First-principles data

disordered RuO2 layer on Ru(0001), with 3.8 OH per nm² (a model of ruthenium's native oxide) versus amorphous SiO2 with 4.1 OH per nm², initial uptake of HfCl4 after the inhibitor bis(dimethylamino)dimethylsilane (100 Pa; a full layer wherever it stays), precursor supplied at 10 Pa by transition-state theory on optB88-vdW//r²SCAN+rVV10 (no better than guessing on published processes) (remark: r2SCAN+rVV10 missed its lab check on sticking probabilities; first steps on ideal surfaces, not a film's selectivity; one patch of a glass that a learned potential made; the slab has a lower form; this approach missed its lab check on selectivity; uptake on SiO2 is rough; uptake on oxidised Ru is rough) => orders of magnitude in uptake-rate ratio, oxidized Ru over SiO2, at 150 °C -0.5